Simulation summary

amorphous indium gallium zinc oxide with an atomic ratio of In:Ga:Zn = 4:2:3, In atom (with a share of the trapped electrons; neighbours O at 2.13, 2.23, 2.25 and 2.27 Å; nearest metal Zn at 2.78 Å; 1.54 Å from the defect) at an O vacancy holding one H (charge -1; as H on metal; the missing O was bonded to 2 In and 2 Ga; nearest metals In at 1.5 Å, Zn at 1.7 Å, In at 2.3 Å, Ga at 2.8 Å and Ga at 3.7 Å); LAK on r2SCAN geometries (remark: such values missed their lab check, which had only other elements; a learned potential made the glass; metals trap two of the electrons, and in HSE06 such forms are almost never as stable as charge +1); ¹¹⁵In quadrupole coupling C_Q (eQV_zz/h): 247 MHz; quadrupolar asymmetry parameter ηQ: 0.07
amorphous indium gallium zinc oxide with an atomic ratio of In:Ga:Zn = 3:1:1, In atom (bonded to 6 O; 3.43 Å from the defect) at an O vacancy (charge +2; the missing O was bonded to 3 In; nearest metals In at 2.2 Å, In at 2.2 Å, In at 2.7 Å, In at 3.4 Å and In at 3.6 Å); LAK on r2SCAN geometries (remark: such values missed their lab check, which had only other elements; a learned potential made the glass; includes a lasting rearrangement of the glass); ¹¹⁵In quadrupole coupling C_Q (eQV_zz/h): 164 MHz